Simulation summary

According to r2SCAN+D3(BJ), a neutral missing Ti atom (v(Ti)) (site 3 of 3) in Ti3S5Te in P3m1 (pure-element reservoirs, 36-atom supercell) has a formation energy of 4.4 eV.